We ran HSE06 + Boltzmann transport with a constant relaxation time on Tl₄Ba in C2/m, no. 12 (r2SCAN structure, axes b < c < a) (remark: the same calculation in r2SCAN missed its lab check on Hall coefficients for a constant mean free path) and found that its low-field ordinary Hall constant at 295 K, averaged over field directions (positive if hole-like) is 3.45 ×10⁻¹⁰ m³/C.
We ran binary-encounter-Bethe (BEB) theory on Hartree-Fock orbitals with an ωB97M-V threshold on gaseous Ni(PF3)3 (name: tris(trifluorophosphine)nickel) (remark: not checked against measurements; its ionization threshold is unsure; Hartree-Fock's electronic state may differ from DFT's) and found that its total electron ionization cross section at 10 eV is 0.167 Å², its total electron ionization cross section at 12 eV is 0.425 Å², its total electron ionization cross section at 15 eV is 0.951 Å², its total electron ionization cross section at 20 eV is 2.24 Å², its total electron ionization cross section at 30 eV is 7.10 Å² and its total electron ionization cross section at 50 eV is 13.2 Å².
When the bcc Mo(110) / 4 atomic planes of bcc Ta(110) / CsCl-type NiAl(110) junction (listed from the bottom up, matched at 6:6:4 surface cells, strained by up to 2.4%, each crystal's close-packed rows turned from the last one's by 0° then 16°) is calculated with PBEsol (remark: the same calculation in r2SCAN missed its lab check; an idealized interface; a layer is distorted or partly rebuilt), the work of adhesion (between the lower Mo and the Ta) is 6.08 J/m² and the work of adhesion W_ad between the Ta layer and the top NiAl layer is 3.74 J m-2.
When aniline adsorbed on bare In0.5Ga0.5As(110) (coverage 0.69 per nm², intact) is calculated with ωB97M-V//r2SCAN+rVV10 (remark: the same calculation in r2SCAN+rVV10 missed its lab check; the alloy is an ordered stand-in), the adsorbate binding energy E_b (more negative = stronger binding) is -1.46 eV.
We ran r2SCAN+rVV10//rev-vdW-DF2 on atomic Cl adsorbed on Co/Si-terminated CoSi(100) precovered with 20.5 Co per nm² (1.17 nm² cell) (remark: the same calculation in rev-vdW-DF2 missed its lab check on clean surfaces; the energy of spin polarization is rev-vdW-DF2's; the slab's lower magnetic state isn't used) and found that its adsorption energy ΔE_ads (exothermic negative) is -4.19 eV.
When the reaction Ti-O + HF → Ti-F + H-O of one molecule with one Ti-O bond in glassy TiO₂ (at one 1.88 Å bond picked for a low transition state, with the attacked Ti bonded to 6 O, and the leaving O to 3 Ti at angles of 94° and 131° to the bond) is calculated with r2SCAN on r2SCAN+rVV10 geometries (remark: barely checked against measurements; a learned potential made the glass; probably about 0.2 eV too low, to judge by coupled cluster on molecules; the search is unsure in glasses with a metal; the attacked bond doesn't fully break; a higher saddle may lie on the way), the reaction barrier measured from the free molecule and the empty glass is 0.06 eV and the activation energy relative to the molecule's lowest-energy state next to the bond is 0.27 eV.
We ran r2SCAN on Be on Si's site in alpha-quartz SiO2 in P3221 (charge -2, atom: O with 1 Si at 1.55 Å and 1 Be at 1.64 Å, 1.6 Å from the defect) and found that its net Bader charge on O in the ground state is -1.60 e and its Δq_Bader(O) relative to the pristine bulk is 0.02 e.
We ran HSE06 on r2SCAN geometries on an O atom (bonded to 1 In and 2 Zn at 1.86 to 2.11 Å) in InGaZnO₄ (amorphous, low density, 5.24 g/cm³) (defect-free, quenched sample 3) (remark: such values missed their lab check; a learned potential made the glass) and found that its ¹⁷O quadrupolar coupling constant C_Q is 3.79 MHz.
When an adatom of Bi on free-standing monolayer GaS is calculated with HSE06 (remark: a charge is only barely stable), the stable charge state at midgap Fermi level is 0.00 e, the maximum stable charge state is 1 e and the most negative stable charge state is -1 e.
When the reaction Ta(CH3O)3(NH3)* → Ta(CH3O)3(NH2)* + H* on N-terminated ε-TaN(10-11) is calculated with rev-vdW-DF2 (remark: this method puts whole depositions too far uphill), the reaction energy E_rxn, non-interacting separate adsorbates is -1.69 eV.
When Si–Si bond rupture on H₂O attack in aqueous medium (silicon represented by the cluster Si(SiH₃)₂(OH)–SiH₃) (2 further explicit waters, in pure water, an alternative to the lowest path found, associative path) is calculated with r2SCAN-D4/SMD//B3LYP-D4 (remark: this method missed its lab check), the overall free-energy barrier ΔG‡ (25 °C, largest climb from the reactants or any earlier minimum) is 112.2 kJ/mol.
We ran rev-vdW-DF2 on the reaction Al(N(CH3)2)3* → Al(N(CH3)2)2* + N(CH3)2* on Al/Rh-terminated RhAl(110) precovered with 12.4 F per nm² (1.77 nm² cell) (remark: this method missed its lab check on clean surfaces' barriers; the surface itself rearranges; the layer rearranges into a higher form than its reference, and a lower one may exist; an adsorbed state may be short-lived; the layer has a lower arrangement that the search missed; the layer rearranges into a lower form than its reference; may include a further rebuilding of the surface) and found that its reaction barrier measured from the adsorbed reactant is 0.21 eV.
We ran r2SCAN with semicore states on a Ga atom (bonded to 4 O at 1.80 to 1.87 Å) in In-Ga-Zn oxide (amorphous, 1:1:4 metal atomic ratio) (defect-free, quenched sample 3) (remark: such values missed their lab check; a learned potential made the glass) and found that its ⁷¹Ga QCC (C_Q) is -18.7 MHz.
When the reaction NH3(g) + H* → NH2* + H2(g) (exchange with a surface group; the molecule's H atom bonds to the surface group's H atom, and the rest of the molecule stays on the surface) at a surface Ga atom on H-terminated GaN(0001) (H on three top atoms in four, 1.05 nm² cell) is calculated with HSE06-D3(BJ)//r2SCAN+rVV10 (remark: not checked against measurements), the adsorption energy of the reactant before it reacts (negative values mean binding) is -2.00 eV, the energy change on going from the separated reactants to the separated products is -0.39 eV, the reaction energy to the adsorbed product state, referenced to the separated reactants, before desorption is -0.62 eV and the ΔE_des of the gaseous product is 0.24 eV.
We ran r2SCAN+rVV10 on the etch step *AlF3 + HF(g) → *AlF3-F + H (on 1 O) (HF splitting its H-F bond) on fluorinated α-Al2O3(0001), with 15.3 bridging F per nm² (1.37 nm² cell) (remark: a surface atom is also pulled from its site; the reacting atom has left the lattice) and found that its final-state length of the newly formed Al–F bond is 1.62 Å.
We ran optB86b-vdW on r2SCAN geometries on Ag diffusing interstitially in Ta in Im3̄m, no. 229 (remark: not checked against measurements; activation energies built on it missed their lab check) and found that its migration energy for three-dimensional diffusion is 0.11 eV.
We ran rev-vdW-DF2//r2SCAN+rVV10 on the reaction 1/2 O2(g) → O(surface) on Pt(111) slab, initially bare, with O surface coverage of 1.2 atoms per square nanometre (0.80 nm² cell) (remark: r2SCAN+rVV10 missed its lab check; r2SCAN+rVV10's magnetism here may be an artefact) and found that its average ΔE of reaction over the coverage range from zero to the present coverage is -1.30 eV.
When an As vacancy near the interface of Al2O3 on cation-terminated In0.5Ga0.5As(001) (7.9 Å into the In0.5Ga0.5As from interface 2, the lower cation-terminated (001) face of In0.5Ga0.5As against Al2O3, at a site bonded to 2 Ga + 2 In) is calculated with HSE06 (remark: one site in one model; one charge is only metastable; this method missed its lab check; includes rebonding), the Franck–Condon (vertical) charge transition level, 0 → -1, above the In₀.₅Ga₀.₅As valence band edge is 1.03 eV, the relaxation energy after the vertical transition from charge 0 to -1 is 0.38 eV, the Franck–Condon (vertical) charge transition level, -1 → 0, above the In₀.₅Ga₀.₅As valence band edge is 0.37 eV, the relaxation energy after the vertical transition from charge -1 to 0 is 0.28 eV and the total mass-weighted displacement, 0/-1 is 6.2 amu^½ Å.
We ran r2SCAN-D4//ωB97X-D3(BJ) on the gas-phase dissociative electron attachment e⁻ + ZrCl(OH) → ZrCl⁻ + OH (remark: not checked against measurements; a ground state's spin is unsure) and found that its E_th (thermochemical, 0 K) is 4.61 eV.
When an O atom (bonded to 2 In and 1 Ga; 3.88 Å from the defect) at interstitial H (charge +1; as a hydroxyl; nearest metals Ga at 2.3 Å, Ga at 2.5 Å, Ga at 2.6 Å, In at 2.7 Å and In at 3.5 Å) in In-Ga-Zn oxide (amorphous, 2:2:1 metal atomic ratio) is calculated with HSE06 on r2SCAN geometries (remark: such values missed their lab check; a learned potential made the glass; includes a lasting rearrangement of the glass), the ¹⁷O quadrupolar coupling constant C_Q is 6.82 MHz.
When C on Se's site beside a vacancy of Se across the layer in free-standing monolayer 2H-WSe2 is calculated with rev-vdW-DF2 (remark: a lower bound, as the guest's own compounds aren't counted; not checked against measurements), the formation energy for q = 0, W-rich, with μ_C set by graphite is 3.00 eV and the formation energy for q = 0, Se-rich, with μ_C set by graphite is 4.48 eV.
We ran r2SCAN+rVV10 on the etch step *WOCl2 + *Cl → WOCl3(g) (the W is an adatom, and takes Cl from the terrace) on W(110) with a terrace Cl coverage of 0.9 nm⁻² (1.13 nm² cell) and found that its zero-point energy correction to the barrier height is -0.02 eV.
We ran r2SCAN+rVV10//rev-vdW-DF2 on the step Si₃H₈* + Br* → SiH₃SiH₂SiH₂* + HBr* on TaSi₂(101̄2) with Si termination (remark: the same calculation in rev-vdW-DF2 missed its lab check) and found that its activation barrier with respect to the separately adsorbed reactants is 1.75 eV.
When Hg solute atom in the Σ7 (321)/[1̄11] symmetric tilt GB in face-centred cubic Al (substituting for Al 2.1 Å from the boundary plane, one solute atom per 1.19 nm²) is calculated with r2SCAN (remark: this method missed its lab check), the dopant or impurity segregation energy, bulk Al substitutional site as zero (negative if trapped) is -0.30 eV.